Computed values

When RbYTe₂O₈ in #15 is calculated with DFT-r2SCAN, the m_h* (6° from c*) is 3.6 m_e, the valence-band hole effective mass at an angle of 6° to a is 10 m_e and the hole effective mass along b is 18 m_e.
We ran r2SCAN+rVV10 on CsCuZrSeS2 in Cmcm and found that its ΔE_hull is 15 meV/atom, its cohesive energy per atom is 4.74 eV per atom and its mass per unit volume is 4.79 g/cc.